Computed values

r2SCAN shifted to the HSE06 gap run on Ca3Cu3(PO4)4 (P2_1/c, monoclinic) finished: photon energy at which the direct absorption coefficient reaches 1 μm⁻¹ = 3.99 eV, theoretical optical absorption onset relative to Eg = 0.11 eV, photon energy at which the direct absorption coefficient reaches 10 μm⁻¹ = 4.35 eV, direct absorption coefficient at 589 nm = 0.00 per μm, photovoltaic efficiency limit of a 0.5 μm film from direct optical transitions = 0.0 %
r2SCAN shifted to the HSE06 gap run on NaEuP4O12 (P2_1/c, monoclinic) finished: photon energy at which the direct absorption coefficient reaches 1 μm⁻¹ = 3.62 eV, theoretical optical absorption onset relative to Eg = 0.02 eV, photon energy at which the direct absorption coefficient reaches 10 μm⁻¹ = 4.51 eV, direct absorption coefficient at 589 nm = 0.00 per μm, photovoltaic efficiency limit of a 0.5 μm film from direct optical transitions = 0.8 %
r2SCAN shifted to the HSE06 gap run on Li2SrNb2O7 (I4/mmm, tetragonal) finished: photon energy at which the direct absorption coefficient reaches 1 μm⁻¹ = 4.17 eV, theoretical optical absorption onset relative to Eg = 1.20 eV, photon energy at which the direct absorption coefficient reaches 10 μm⁻¹ = 4.29 eV, direct absorption coefficient at 589 nm = 0.00 per μm, photovoltaic efficiency limit of a 0.5 μm film from direct optical transitions = 0.2 %
r2SCAN+U shifted to the HSE06 gap run on Ac2CoFeO6 (P4/mmm, tetragonal) finished: photon energy at which the direct absorption coefficient reaches 1 μm⁻¹ = 3.19 eV, theoretical optical absorption onset relative to Eg = 0.39 eV, photon energy at which the direct absorption coefficient reaches 10 μm⁻¹ = 3.45 eV, direct absorption coefficient at 589 nm = 0.00 per μm, photovoltaic efficiency limit of a 0.5 μm film from direct optical transitions = 3.3 %
r2SCAN+rVV10 shifted to the HSE06 gap run on Te3SeO8 (P-1, triclinic) finished: photon energy at which the direct absorption coefficient reaches 1 μm⁻¹ = 4.00 eV, theoretical optical absorption onset relative to Eg = 0.03 eV, photon energy at which the direct absorption coefficient reaches 10 μm⁻¹ = 4.43 eV, direct absorption coefficient at 589 nm = 0.00 per μm, photovoltaic efficiency limit of a 0.5 μm film from direct optical transitions = 0.0 %
r2SCAN+rVV10 shifted to the HSE06 gap run on KUBr6 (Cc, monoclinic) finished: photon energy at which the direct absorption coefficient reaches 1 μm⁻¹ = 3.49 eV, theoretical optical absorption onset relative to Eg = 0.58 eV, photon energy at which the direct absorption coefficient reaches 10 μm⁻¹ = 3.62 eV, direct absorption coefficient at 589 nm = 0.00 per μm, photovoltaic efficiency limit of a 0.5 μm film from direct optical transitions = 1.4 %
r2SCAN+rVV10 shifted to the HSE06 gap run on C14H12O2Se (C2/c, monoclinic) finished: photon energy at which the direct absorption coefficient reaches 1 μm⁻¹ = 5.01 eV, theoretical optical absorption onset relative to Eg = 0.04 eV, photon energy at which the direct absorption coefficient reaches 10 μm⁻¹ = 5.15 eV, direct absorption coefficient at 589 nm = 0.00 per μm, photovoltaic efficiency limit of a 0.5 μm film from direct optical transitions = 0.0 %
r2SCAN+U shifted to the HSE06 gap run on BiCrGeO5 (P-1, triclinic) finished: photon energy at which the direct absorption coefficient reaches 1 μm⁻¹ = 3.72 eV, theoretical optical absorption onset relative to Eg = 0.44 eV, photon energy at which the direct absorption coefficient reaches 10 μm⁻¹ = 5.00 eV, direct absorption coefficient at 589 nm = 0.00 per μm, photovoltaic efficiency limit of a 0.5 μm film from direct optical transitions = 0.6 %
r2SCAN shifted to the HSE06 gap run on CdZnTiO4 (Cmcm, orthorhombic) finished: photon energy at which the direct absorption coefficient reaches 1 μm⁻¹ = 4.82 eV, theoretical optical absorption onset relative to Eg = 0.66 eV, photon energy at which the direct absorption coefficient reaches 10 μm⁻¹ = 5.48 eV, direct absorption coefficient at 589 nm = 0.00 per μm, photovoltaic efficiency limit of a 0.5 μm film from direct optical transitions = 0.0 %
r2SCAN+rVV10 shifted to the HSE06 gap run on C2H13B11KNO (C2/m, monoclinic) finished: photon energy at which the direct absorption coefficient reaches 1 μm⁻¹ = 6.27 eV, theoretical optical absorption onset relative to Eg = 0.19 eV, photon energy at which the direct absorption coefficient reaches 10 μm⁻¹ = 6.33 eV, direct absorption coefficient at 589 nm = 0.00 per μm, photovoltaic efficiency limit of a 0.5 μm film from direct optical transitions = 0.0 %
r2SCAN+rVV10 shifted to the HSE06 gap run on Ca2CdSnBr8 (P2/m) finished: photon energy at which the direct absorption coefficient reaches 1 μm⁻¹ = 3.93 eV, theoretical optical absorption onset relative to Eg = 0.44 eV, photon energy at which the direct absorption coefficient reaches 10 μm⁻¹ = 4.02 eV, direct absorption coefficient at 589 nm = 0.00 per μm, photovoltaic efficiency limit of a 0.5 μm film from direct optical transitions = 0.1 %
r2SCAN+rVV10 shifted to the HSE06 gap run on Rb2NaPaS4 (P2/m, monoclinic) finished: photon energy at which the direct absorption coefficient reaches 1 μm⁻¹ = 3.04 eV, theoretical optical absorption onset relative to Eg = 0.22 eV, photon energy at which the direct absorption coefficient reaches 10 μm⁻¹ = 3.30 eV, direct absorption coefficient at 589 nm = 0.00 per μm, photovoltaic efficiency limit of a 0.5 μm film from direct optical transitions = 4.2 %
r2SCAN+rVV10 shifted to the HSE06 gap run on Rb2LiBaBr5 (Cmc21) finished: photon energy at which the direct absorption coefficient reaches 1 μm⁻¹ = 5.68 eV, theoretical optical absorption onset relative to Eg = 0.23 eV, photon energy at which the direct absorption coefficient reaches 10 μm⁻¹ = 6.28 eV, direct absorption coefficient at 589 nm = 0.00 per μm, photovoltaic efficiency limit of a 0.5 μm film from direct optical transitions = 0.0 %
r2SCAN shifted to the HSE06 gap run on KBeF3 (P2_12_12_1, orthorhombic) finished: photon energy at which the direct absorption coefficient reaches 1 μm⁻¹ = 9.72 eV, theoretical optical absorption onset relative to Eg = 0.32 eV, photon energy at which the direct absorption coefficient reaches 10 μm⁻¹ = 10.40 eV, direct absorption coefficient at 589 nm = 0.00 per μm, photovoltaic efficiency limit of a 0.5 μm film from direct optical transitions = 0.0 %
r2SCAN+rVV10 shifted to the HSE06 gap run on C11H13BrN2O2 (P21) finished: photon energy at which the direct absorption coefficient reaches 1 μm⁻¹ = 4.18 eV, theoretical optical absorption onset relative to Eg = 0.00 eV, photon energy at which the direct absorption coefficient reaches 10 μm⁻¹ = 4.22 eV, direct absorption coefficient at 589 nm = 0.00 per μm, photovoltaic efficiency limit of a 0.5 μm film from direct optical transitions = 0.0 %
r2SCAN+rVV10 shifted to the HSE06 gap run on CH7F5N4Zr (Pnma) finished: photon energy at which the direct absorption coefficient reaches 1 μm⁻¹ = 6.40 eV, theoretical optical absorption onset relative to Eg = 0.29 eV, photon energy at which the direct absorption coefficient reaches 10 μm⁻¹ = 7.46 eV, direct absorption coefficient at 589 nm = 0.00 per μm, photovoltaic efficiency limit of a 0.5 μm film from direct optical transitions = 0.0 %
r2SCAN shifted to the HSE06 gap run on Y4O(NO3)(OH)9 (P2_1, monoclinic) finished: photon energy at which the direct absorption coefficient reaches 1 μm⁻¹ = 5.40 eV, theoretical optical absorption onset relative to Eg = 0.12 eV, photon energy at which the direct absorption coefficient reaches 10 μm⁻¹ = 6.68 eV, direct absorption coefficient at 589 nm = 0.00 per μm, photovoltaic efficiency limit of a 0.5 μm film from direct optical transitions = 0.0 %
r2SCAN+U+rVV10 shifted to the HSE06 gap run on NaMo6Br13 (P-1, triclinic) finished: photon energy at which the direct absorption coefficient reaches 1 μm⁻¹ = 3.17 eV, theoretical optical absorption onset relative to Eg = 0.08 eV, photon energy at which the direct absorption coefficient reaches 10 μm⁻¹ = 3.32 eV, direct absorption coefficient at 589 nm = 0.00 per μm, photovoltaic efficiency limit of a 0.5 μm film from direct optical transitions = 3.0 %
r2SCAN shifted to the HSE06 gap run on CsRhMo2O8 (P-3m1) finished: photon energy at which the direct absorption coefficient reaches 1 μm⁻¹ = 3.62 eV, theoretical optical absorption onset relative to Eg = 0.16 eV, photon energy at which the direct absorption coefficient reaches 10 μm⁻¹ = 3.62 eV, direct absorption coefficient at 589 nm = 0.00 per μm, photovoltaic efficiency limit of a 0.5 μm film from direct optical transitions = 0.8 %
r2SCAN+rVV10 shifted to the HSE06 gap run on C10H14CrN2NaO8 (C2/c, monoclinic) finished: photon energy at which the direct absorption coefficient reaches 1 μm⁻¹ = 6.37 eV, theoretical optical absorption onset relative to Eg = 0.89 eV, photon energy at which the direct absorption coefficient reaches 10 μm⁻¹ = 6.53 eV, direct absorption coefficient at 589 nm = 0.00 per μm, photovoltaic efficiency limit of a 0.5 μm film from direct optical transitions = 0.0 %
r2SCAN+rVV10 shifted to the HSE06 gap run on Nd4S3Br6 (C2/c, monoclinic) (remark: 4f levels left out) finished: photon energy at which the direct absorption coefficient reaches 1 μm⁻¹ = 3.75 eV, theoretical optical absorption onset relative to Eg = 0.01 eV, photon energy at which the direct absorption coefficient reaches 10 μm⁻¹ = 4.10 eV, direct absorption coefficient at 589 nm = 0.00 per μm, photovoltaic efficiency limit of a 0.5 μm film from direct optical transitions = 0.4 %
r2SCAN shifted to the HSE06 gap run on KLa5V2O13 (C2/m, monoclinic) finished: photon energy at which the direct absorption coefficient reaches 1 μm⁻¹ = 4.64 eV, theoretical optical absorption onset relative to Eg = 0.23 eV, photon energy at which the direct absorption coefficient reaches 10 μm⁻¹ = 5.33 eV, direct absorption coefficient at 589 nm = 0.00 per μm, photovoltaic efficiency limit of a 0.5 μm film from direct optical transitions = 0.0 %
r2SCAN shifted to the HSE06 gap run on CdBO2(OH) (P2_1/c, monoclinic) finished: photon energy at which the direct absorption coefficient reaches 1 μm⁻¹ = 5.46 eV, theoretical optical absorption onset relative to Eg = 0.87 eV, photon energy at which the direct absorption coefficient reaches 10 μm⁻¹ = 6.28 eV, direct absorption coefficient at 589 nm = 0.00 per μm, photovoltaic efficiency limit of a 0.5 μm film from direct optical transitions = 0.0 %
r2SCAN shifted to the HSE06 gap run on NaSn(CO3)(PO4) (P2_1/m, monoclinic) finished: photon energy at which the direct absorption coefficient reaches 1 μm⁻¹ = 6.22 eV, theoretical optical absorption onset relative to Eg = 0.83 eV, photon energy at which the direct absorption coefficient reaches 10 μm⁻¹ = 7.28 eV, direct absorption coefficient at 589 nm = 0.00 per μm, photovoltaic efficiency limit of a 0.5 μm film from direct optical transitions = 0.0 %